AM05 predicts that PbRhTiLi (F-43m) has a Hill-averaged Poisson ratio of 0.334, a longitudinal acoustic velocity (polycrystalline average) of 4.448 km s⁻¹, an aggregate shear-wave velocity V_S of 2.220 km s⁻¹ and a Debye temperature from elastic constants of 294.3 K.
PET-OMAD-S (machine-learned potential) predicts that Hf₂N₂S (P-3m1) has a formation energy per atom of -1.88 eV/atom.
DFT-PBEsol gives tetragonal WSrO₄ a lowest q = 0 optical phonon frequency ν_opt (minus sign if imaginary) of 68.82 cm⁻¹, an ε_∞ (isotropic average) of 3.625, a zero-frequency electronic refractive index (directional average) of 1.904 and a birefringence n_∥ − n_⊥ relative to the optic axis of 0.015. Measurements on it find a refractive index of 1.8897 (scheelite, single crystal, at 632.8 nm, in the basal plane, minimum deviation prism).
DFT (r2SCAN) predicts that GaInSc₄N₆ (P2/m) (remark: doubtful) has an average electron effective mass of 0.48 m0.
DFT-PBEsol predicts that Bi₃GaZr₂ (P-4m2) has a C33 of 165.0 GPa, a C44 of 53.70 GPa, a Hill-averaged Poisson ratio of 0.231, a longitudinal acoustic velocity (polycrystalline average) of 3.988 km s⁻¹, an aggregate shear-wave velocity V_S of 2.360 km s⁻¹ and a Debye temperature from elastic constants of 270.8 K.
revTPSS gives AlNaRb₂Cl₆ (Fm-3m) a computed direct gap E_g,dir of 4.516 eV.
EAM (force field) predicts that Mo₃Ta₂ (I4/mmm) has an atomic volume of 16.5 Å^3/atom.
DFT-PBEsol predicts that ordered Cs₀.₅Na₀.₅MgAs (P4mm) has a computed E_gap of 0.77 eV.
DFT (r2SCAN) predicts that InZr₄N₂S (P-6m2) (same cell size and shape as Zr₄InC₂S) has a mean nearest-neighbor separation of 2.460 Å and a mean distance d_avg of the 6 nearest atoms from the N site of 2.306 Å.
hybrid DFT (HSE06) predicts that CoGe2 (Pnnm) (on the lattice of IrGe2) has a D(E) averaged from about 0.2 eV below to about 0.2 eV above E_F of 0.195 states/eV per atom and a highest spin moment of any atom of 1.175 μ_B.
mBEEF predicts that Cu₅Sr (F-43m) has a formation energy per atom of 0.07 eV/atom.
rVV10 predicts that HSbS₂ (C2/m) (remark: without LO-TO splitting) has a highest optical phonon frequency at Γ of 2495 cm⁻¹.
DFT (LDA) predicts that Al₂CuAgTe₄ (I-42m) has an atomic volume of 27.9 Å^3/atom.
vdW-DF3-opt2 gives Li2AuBr (Fm-3m) a directional harmonic mean hole mass ⟨1/m_h*⟩⁻¹ of 0.137 m0, a C11 of 84.03 GPa, a C12 of 3.88 GPa and a C44 of -3.10 GPa.
DFT (r2SCAN) gives Sn7Se5Te2 (R-3m) a formation energy per atom of -0.36 eV/atom.
LAK gives HfPt4 (I4/m) (on the lattice of VPt4) a D(E) averaged from about 0.2 eV below to about 0.2 eV above E_F of 0.829 states/eV per atom.